[DD-r2SCAN] alpha-quartz silica [P3_221], (P_Si + v_Si) complex, overall spin moment 0 μB when the defect charge is -1, 1 μB when it is -2 (remark: a lower electronic state was found; one charge is never the lowest (negative U); other motions may carry the capture; one vibration describes it poorly; such barriers missed their lab check, and real ones can be far lower): non-radiative hole-capture barrier by Marcus theory, starting from charge state -2 = 0.20 eV
[HISS] periclase (magnesium oxide), point defect Tc_Mg, overall spin moment 3 μB when the defect charge is +2, 2 μB when it is +1 (remark: the carrier changes its orbital on the way; such barriers missed their lab check, and real ones can be far lower): nonradiative electron capture barrier in the Marcus approximation, charge state +2 before capture = 1.99 eV, classical hole capture barrier at charge +1 from the configuration coordinate diagram = 0.98 eV, non-radiative hole-capture barrier by Marcus theory, starting from charge state +1 = 0.90 eV
[HSE06] 4H-silicon carbide, (Ge_Si + S_C) complex, hh configuration (C at an h site, Si at an h site), magnetic moment 1 μB in charge state +1 and 0 μB in charge state 0 (remark: the pair isn't bound at some charges; such barriers missed their lab check, and real ones can be far lower): nonradiative electron capture barrier in the Marcus approximation, charge state +1 before capture = 0.00 eV, classical hole capture barrier at charge 0 from the configuration coordinate diagram = 2.26 eV
[HSE06] diamond (carbon), point defect Sc_C, overall spin moment 0 μB when the defect charge is +1, 1 μB when it is 0 (remark: the spin is unsure; may be a broken-symmetry spin state; such barriers missed their lab check, and real ones can be far lower): non-radiative hole-capture barrier by Marcus theory, starting from charge state 0 = 0.89 eV